Nb2Pt3S6Se4 in P3m1
functional: r²SCAN+rVV10
density of electronic states g(E) within roughly 0.4 eV on either side of the Fermi level: 0.283 states/eV per atom